Calculated properties

r2SCAN+rVV10 with HSE06 band edges run on YB6(110) [Pm-3m]/MgO(100) [Fm-3m] contact, fit 2 (remark: this method failed a lab check: a barrier's change between two metals on one substrate) finished: Φ_Bn = 2.69 eV, Φ_Bp = 4.00 eV
r2SCAN+rVV10 run on La2Zr2O7(110) [Fd-3m] deposited on Ca2Nb2O7(110) [Fd-3m] finished: ideal work of separation = 2.88 J/m², smallest cross-interface atomic separation = 1.97 Å, dipole-induced potential shift at the interface = -1.01 eV